Simulation summary

orthorhombic Sr4GaAl3 [Pmm2, #25] by DFT (r2SCAN) => bare Drude plasma energy 2.82 eV, minimum principal-axis bare plasma energy ħω_p,min 1.92 eV, ħω of the lowest plasmon 10.15 eV, localized surface plasmon resonance quality factor −ε1/ε2 at 633 nm 0.11, solar absorptance of an opaque sample 51 %, visible transmittance T_vis at a film thickness of 10 nm 40 %